DFT results

r2SCAN meta-GGA gives Si diffusion along the coincidence interface of Rh(111) with Si-terminated 3C-SiC(111) (matched at 4:3 surface cells, rotated by 30°, SiC strained by 0.7% and 0.7%) (remark: this method missed its lab check; an idealized interface) a migration energy of the Si–vacancy pair on Rh sites along [$\bar{1}$01] of 0.99 eV, a migration energy of the Si–vacancy pair on Rh sites along [1$\bar{2}$1] of 0.99 eV, a migration activation energy E$_m$ of interstitial(cy) Si parallel to [$\bar{1}$01] of 1.14 eV and a migration activation energy E$_m$ of interstitial(cy) Si parallel to [1$\bar{2}$1] of 1.14 eV.